DFT results

1. gas-phase dissociation SiCl(NMe2)2⁺ → Si(NMe2)2⁺ + Cl: ωB97M-V//ωB97X-D3(BJ) (remark: not checked against measurements) energy of dissociation at 0 K 4.69 eV
2. reaction WOCl⁺(g) → WCl⁺(g) + O(g): ωB97M-V//ωB97X-D3(BJ) (remark: not checked against measurements) energy of dissociation at 0 K 6.83 eV
3. reaction ReH2⁺(g) → ReH(g) + H⁺(g): ωB97M-V//ωB97X-D3(BJ) (remark: not checked against measurements) energy of dissociation at 0 K 8.37 eV
4. gas-phase dissociation AsCl2(NEtMe)⁻ → AsCl(NEtMe) + Cl⁻: ωB97M-V//ωB97X-D3(BJ) (remark: not checked against measurements) energy of dissociation at 0 K 1.08 eV